At the r²SCAN+D3(BJ) level, La$_{2}$PbI$_{2}$ (R-3m) ((001) in-plane biaxial strain of +1%) shows a calculated minimum direct energy gap of 0.739 eV. At the r²SCAN level, Zr$_{2}$N (I4$_{1}$/amd) shows a calculated density of 6.624 g/cc, an average nearest-neighbor distance of 2.240 Å, a lattice parameter along the a axis of 4.522 Å, a c of 9.632 Å and a Zr-site bond length averaged over the 3 nearest neighbours of 2.258 Å.